We ran r2SCAN+rVV10 on K2NaAlH2F4 (I4/mmm) and found that its bulk modulus B is 48 GPa.
We ran HSE on ordered Mg₀.₇₅Cd₀.₂₅S (#221) and found that its cell volume per atom is 18.4 Å^3/atom.